We ran AM05 on the (110) facet of Ga5 La4 Y1 (space group No. 123) (film 5.2 angstroms in thickness) (remark: doubtful) and found that its density of states within about 0.2 eV of the Fermi level is 0.754 states/eV per atom.
We ran DFT-HSE06 on the (110) facet of Al2 S1 Si1 (space group No. 122) (film 15.7 angstroms in thickness) and found that its ionization energy is 5.5 eV.
When Ta(Zr) in Al3 Fe1 Zr2 (space group No. 166) (on 1 of 8 sublattice sites) is calculated with BEEF-vdW, the density of states within about 0.4 eV of the Fermi level is 0.908 states/eV per atom, the spin polarisation near the Fermi level is -5.91 %, the net spin moment of the cell is 7.235 μB and the largest spin moment on one atom is 2.021 μB.
When Au1 Ni5 Sn2 (space group No. 40) is calculated with DFT-r2SCAN, the density of states within about 0.4 eV of the Fermi level is 0.652 states/eV per atom.
When Cd substituting for Ca in CaScS2 (space group R-3m) (1 in 7) is calculated with DFT-PBEsol, the density of states within about 0.4 eV of the Fermi level is 0.424 states/eV per atom.
When the (100) surface of SrYSb (space group I4/mmm) (9.5 Å film) is calculated with optPBE-vdW (remark: doubtful: it includes the strain energy of another functional's geometry), the surface energy is 0.8 J/m2.
We ran MACE-MPA-0 (machine-learned potential) on Zn substituting for B in Tl3BO3 (space group P63/m) (1 in 4) and found that its substitution energy is 3.8 eV.
When Ca1 Ga1 Ge1 Rh2 (space group No. 107) is calculated with DFT-r2SCAN, the density of states within about 0.2 eV of the Fermi level is 0.399 states/eV per atom.
We ran r2SCAN0 on neutral V(Se) in S2 Se1 Te1 Zn4 (space group No. 115) (supercell size: 32 atoms) and found that its calculated widest gap near the Fermi level is 3.069 eV and its calculated gap between filled and empty levels is 3.069 eV.
We ran PBEsol+SOC on ZrMn2P2 (space group I4/mmm) and found that its density of states within about 0.2 eV of the Fermi level is 0.823 states/eV per atom.
When MgHgS2 (space group Cm) is calculated with DSH, the calculated band gap is 2.5 eV.
We ran DFT-r2SCAN on Al4 Se2 Si1 Sn1 (space group No. 82) and found that its hole mass (harmonic mean over directions) is 0.491 m_e, its shear modulus (Hill average) is 31.82 GPa, its Young's modulus (Hill average) is 80.83 GPa, its energy of mixing from Al2SiSe and Al2SnSe in the I-42d structure is 11.92 meV/atom, its Poisson's ratio (Hill average) is 0.270 and its longitudinal speed of sound in a polycrystal is 5.435 km/s.
When Pb(Al) (14-fold site) in Al3 Fe4 Si1 (space group No. 123) (on 1 of 12 sublattice sites) is calculated with optB86b-vdW, the density of states within about 0.4 eV of the Fermi level is 0.986 states/eV per atom, the spin polarisation near the Fermi level is -32.98 %, the net spin moment of the cell is 5.128 μB and the largest spin moment on one atom is 0.579 μB.
We ran DFT-r2SCAN on Co4 Rh1 (space group No. 187) and found that its density of states within about 0.4 eV of the Fermi level is 0.839 states/eV per atom, its spin polarisation near the Fermi level is -58.14 % and its largest spin moment on one atom is 2.050 μB.
When S(O) (next to 2 Cd and 2 Zn) in Cd1 O5 Zn4 (space group No. 44) (on 1 of 15 sublattice sites) is calculated with DFT-HSE06, the calculated widest gap near the Fermi level is 1.809 eV and the calculated gap between filled and empty levels is 1.809 eV.
When a (10-10) slab of Sb2 Sn1 Ti6 (~12 Å thick, indexed on the ordered crystal's axes, outermost Ti replaced by Ta) is calculated with DFT-r2SCAN, the density of states within about 0.2 eV of the Fermi level is 0.781 states/eV per atom.
We ran vdW-DF-cx on Cl6 Cu2 Sn1 (space group No. 148) and found that its volume is 22 Å³/atom.
We ran SevenNet-l3i5 (machine-learned potential) on Ge2 Ir1 Pd1 (space group No. 31) and found that its bulk modulus is 139 GPa.
When P(C) in C2 Mo3 N2 Ta1 (space group No. 187) (on 1 of 8 sublattice sites) is calculated with DFT-r2SCAN, the substitution energy is 0.1 eV.
We ran DFT-HSE06 on Sr(Ti) (15-fold site) in Ge3 Ti5 (space group No. 193) (on 1 of 20 sublattice sites) and found that its density of states within about 0.4 eV of the Fermi level is 0.433 states/eV per atom.
When the (100) facet of Ga1 Pt1 Si1 (space group No. 129) (film 10.2 angstroms in thickness) is calculated with DFT-r2SCAN (remark: doubtful), the density of states within about 0.2 eV of the Fermi level is 0.393 states/eV per atom.
When N(S) (site 1 of 6) in Cd2 Mg1 S3 (space group No. 156) (on 1 of 18 sublattice sites) is calculated with TASK (remark: doubtful: the moment doesn't fit the electron count, so bands are partly filled on this k-mesh), the net spin moment of the cell is 0.872 μB and the largest spin moment on one atom is 0.277 μB.
When the (110) surface of TaPtCuZn (space group F-43m) (17.4 Å film) is calculated with DFT-HSE06, the density of states within about 0.2 eV of the Fermi level is 0.383 states/eV per atom.
We ran DFT-r2SCAN on Ba(Sr) in Ir4 Sr1 Y1 (space group No. 216) (on 1 of 4 sublattice sites) and found that its substitution energy is 1.0 eV.
We ran M06-SX on Mg2 Se1 Te1 (space group No. 123) and found that its onset of strong absorption (10 per μm) is 3.855 eV, its reflectance at 589 nm is 21.13 %, its refractive index at 589 nm is 2.701, its extinction coefficient at 589 nm is 0.008, its refractive index at 193 nm is 2.398 and its extinction coefficient at 193 nm is 2.055.
We ran DFT-PBEsol on neutral La(i) in Ga2 La6 N1 O1 (space group No. 225) (supercell size: 30 atoms) and found that its density of states within about 0.4 eV of the Fermi level is 0.724 states/eV per atom.
When the (001) surface of LiCaAs (space group P4/nmm) (13.7 Å film) is calculated with DFT-r2SCAN, the surface energy is 0.6 J/m2.
We ran DFT-r2SCAN on Ni substituting for Sn in D019 Ti3Sn (space group P63/mmc) (1 in 6) and found that its substitution energy is 1.5 eV.
We ran r2SCAN+rVV10 on the (11-20) surface of Zr2AlN (space group R-3m) (8.0 Å film) and found that its calculated band gap is 0.0 eV.
When the (100) facet of Ag2 S2 Sn1 Te1 (space group No. 36) (film 18.4 angstroms in thickness) is calculated with DFT (LDA), the calculated band gap is 0.6 eV.
When Sb substituting for Te (site 2 of 4) in a sheet of TaMoTe4 (1 in 24) is calculated with DFT-PBEsol, the substitution energy is 1.0 eV.
When the (110) surface of Al2PAs (space group I-42d) (7.9 Å film) is calculated with DFT-PBEsol, the electron affinity is 4.4 eV.